Task: estimate the r2SCAN+rVV10 result for Zr$_3$Al$_2$SiC$_5$ (space group No. 186).
Answer: density ρ 5.21 g/cm3, energy relative to competing phases 164 meV atom⁻¹, energy of cohesion 6.80 eV per atom and density of states at the Fermi level 0.17 per eV per atom

Q: What does r2SCAN+rVV10 give for Ba$_4$PtTe (space group No. 166)?
A: The density ρ is 4.95 g/cm3, the energy relative to competing phases is 93 meV atom⁻¹, the energy of cohesion is 3.89 eV per atom and the density of states at the Fermi level is 0.72 per eV per atom.

Q: What does r2SCAN meta-GGA give for Ni$_5$Al$_4$Ge (space group No. 166)?
A: The density ρ is 6.68 g/cm3, the energy of cohesion is 4.70 eV per atom and the density of states at the Fermi level is 0.358 per eV per atom.

Task: estimate the r2SCAN meta-GGA result for Ba$_3$Al$_3$N$_5$ (space group No. 198).
Answer: density ρ 4.75 g/cm3, energy relative to competing phases 160 meV atom⁻¹ and energy of cohesion 4.77 eV per atom

Measurements on PbSe (Fm-3m) find a density of 8.26 g/cm³ (rock salt) and a cohesive energy of 2.71 eV per atom (heats of formation).
Q: What does r2SCAN meta-GGA give for rock salt PbSe (space group No. 225)?
A: The density ρ is 8.06 g/cm3, the energy relative to competing phases is -370 meV atom⁻¹ and the energy of cohesion is 3.35 eV per atom.

Task: estimate the r2SCAN+rVV10 result for LiLuZn2Te4 (space group R3m).
Answer: density ρ 5.89 g/cm3, energy relative to competing phases 35 meV atom⁻¹ and energy of cohesion 3.41 eV per atom

Task: estimate the r2SCAN+rVV10 result for NbBi$_2$ (space group No. 140).
Answer: density ρ 11.61 g/cm3, energy relative to competing phases 88 meV atom⁻¹, energy of cohesion 3.91 eV per atom and density of states at the Fermi level 0.68 per eV per atom

Task: estimate the r2SCAN meta-GGA result for Cu$_3$NiPd$_2$O$_6$ (space group No. 47).
Answer: density ρ 6.89 g/cm3, energy relative to competing phases 52 meV atom⁻¹ and energy of cohesion 4.21 eV per atom

Task: estimate the r2SCAN+rVV10 result for HgMo3S6 (space group P6322).
Answer: density ρ 4.85 g/cm3 and energy of cohesion 4.54 eV per atom

Q: What does r2SCAN+rVV10 give for In$_7$Ge$_2$P$_7$ (space group No. 160)?
A: The density ρ is 4.80 g/cm3, the energy relative to competing phases is 63 meV atom⁻¹ and the energy of cohesion is 3.46 eV per atom.

Q: What does r2SCAN meta-GGA give for LiCuMn$_5$Te$_8$ (space group No. 156)?
A: The density ρ is 5.85 g/cm3, the energy relative to competing phases is 76 meV atom⁻¹, the energy of cohesion is 3.12 eV per atom and the density of states at the Fermi level is 0.39 per eV per atom.

Q: What does r2SCAN meta-GGA give for CuRuSe4 (space group P21/c)?
A: The density ρ is 7.17 g/cm3, the energy of cohesion is 3.70 eV per atom and the density of states at the Fermi level is 0.479 per eV per atom.

Q: What does r2SCAN meta-GGA give for Ti$_5$ON$_4$ (space group No. 87)?
A: The density ρ is 5.41 g/cm3, the energy relative to competing phases is 15 meV atom⁻¹, the energy of cohesion is 6.64 eV per atom and the density of states at the Fermi level is 0.37 per eV per atom.

Task: estimate the r2SCAN meta-GGA result for SrAuIn4 (space group Cmcm).
Answer: density ρ 8.03 g/cm3, energy relative to competing phases 12 meV atom⁻¹, energy of cohesion 2.94 eV per atom and density of states at the Fermi level 0.27 per eV per atom

Task: estimate the r2SCAN+rVV10 result for Cs$_2$RbInBiAs (space group No. 46).
Answer: density ρ 4.93 g/cm3, energy relative to competing phases 13 meV atom⁻¹ and energy of cohesion 2.35 eV per atom

Q: What does DFT (PBEsol) give for LuHfN$_2$ (space group No. 141)?
A: The density ρ is 13.16 g/cm3, the energy relative to competing phases is 22 meV atom⁻¹ and the density of states at the Fermi level is 0.22 per eV per atom.

As measured, Pb2CoTeO6 (cubic, Fm-3m) has a density of 8.994 g/cm³ (single crystal, X-ray density from cell).
Task: estimate the r2SCAN+U result for monoclinic double perovskite Pb$_2$CoTeO$_6$ (space group No. 14).
Answer: density ρ 8.95 g/cm3 and energy relative to competing phases 27 meV atom⁻¹

When BN (phase not stated) is measured, the cohesive energy is 1299 kJ/mol, or 6.732 eV per atom (heats of formation). When BN (zincblende, F-43m) is measured, the density is 3.45 g/cm³ (experimental, not X-ray).
Q: What does r2SCAN meta-GGA give for BN (space group No. 44)?
A: The density ρ is 1.94 g/cm3, the energy relative to competing phases is 123 meV atom⁻¹ and the energy of cohesion is 6.75 eV per atom.

Measurements on CdAs2 (I4122) find a density of 5.88 g/cm³ (tetragonal).
Task: estimate the r2SCAN+rVV10 result for CdAs$_2$ (space group No. 98).
Answer: density ρ 5.83 g/cm3, energy relative to competing phases -25 meV atom⁻¹ and energy of cohesion 2.62 eV per atom

Task: estimate the rev-vdW-DF2 result for Mg$_3$B$_2$O$_2$ (space group No. 166).
Answer: density ρ 3.14 g/cm3, energy relative to competing phases 30 meV atom⁻¹ and density of states at the Fermi level 0.11 per eV per atom

Task: estimate the r2SCAN+rVV10 result for K$_4$(O$_2$)F$_2$ (space group No. 65).
Answer: density ρ 2.15 g/cm3, energy relative to competing phases 159 meV atom⁻¹ and energy of cohesion 3.33 eV per atom

Task: estimate the DFT (PBEsol) result for PbGa$_2$O$_4$ (space group No. 62).
Answer: density ρ 7.05 g/cm3 and energy relative to competing phases 58 meV atom⁻¹

Q: What does r2SCAN+U+rVV10 give for Cu$_2$HfO$_3$ (space group No. 59)?
A: The density ρ is 8.37 g/cm3 and the energy relative to competing phases is 212 meV atom⁻¹.

Q: What does r2SCAN meta-GGA give for Hf$_4$Ni$_4$Ga$_2$SbAs (space group No. 82)?
A: The density ρ is 10.41 g/cm3, the energy relative to competing phases is 9 meV atom⁻¹ and the energy of cohesion is 5.35 eV per atom.

Q: What does r2SCAN meta-GGA give for TiWGe$_2$Si$_2$ (space group No. 22)?
A: The density ρ is 8.21 g/cm3, the energy relative to competing phases is 158 meV atom⁻¹, the energy of cohesion is 5.18 eV per atom and the density of states at the Fermi level is 0.32 per eV per atom.

Q: What does r2SCAN meta-GGA give for BaMgCd$_4$P$_4$ (space group No. 164)?
A: The density ρ is 5.29 g/cm3, the energy relative to competing phases is 45 meV atom⁻¹ and the energy of cohesion is 2.68 eV per atom.

Q: What does r2SCAN+rVV10 give for Ag$_2$GaAlTe$_4$ (space group No. 121)?
A: The density ρ is 5.66 g/cm3, the energy relative to competing phases is 32 meV atom⁻¹ and the energy of cohesion is 3.21 eV per atom.

Task: estimate the r2SCAN meta-GGA result for Pb$_7$Mn$_2$Si$_6$O$_{21}$ (space group No. 161).
Answer: density ρ 6.59 g/cm3, energy relative to competing phases 12 meV atom⁻¹ and energy of cohesion 5.42 eV per atom

Q: What does r2SCAN+U give for Cu$_2$MgPtO$_4$ (space group No. 65)?
A: The density ρ is 7.39 g/cm3.

When NaAlO2 (orthorhombic, Pna21) is measured, the density is 2.754 g/cm³.
Q: What does DFT (PBEsol) give for NaAlO$_2$ (space group No. 14)?
A: The density ρ is 2.75 g/cm3 and the energy relative to competing phases is 20 meV atom⁻¹.

Q: What does r2SCAN meta-GGA give for LiBC (space group No. 194)?
A: The density ρ is 2.17 g/cm3, the energy relative to competing phases is -87 meV atom⁻¹ and the energy of cohesion is 5.58 eV per atom.

Task: estimate the r2SCAN+rVV10 result for Si$_3$O$_6$Se (space group No. 8).
Answer: density ρ 2.20 g/cm3, energy relative to competing phases 85 meV atom⁻¹ and energy of cohesion 6.09 eV per atom